{"formula": "Au2Ba2AsP", "sg": "P-6m2", "xc": "r2SCAN+rVV10", "principal EFG component V_zz at the Ba site [×10²¹ V/m²]": -3.93, "(V_xx − V_yy)/V_zz at the Ba site": 0.00, "magnitude of e²qQ/h at the Ba site [MHz]": 22.4, "frequency of the uppermost Ba NQR line [MHz]": 11.2, "principal EFG component V_zz at the As site [×10²¹ V/m²]": -17.0, "(V_xx − V_yy)/V_zz at the As site": 0.00}
{"formula": "Tl2UI2Br4", "sg": "C2/m", "xc": "HSE06", "calculated E_g (direct) [eV]": 2.79}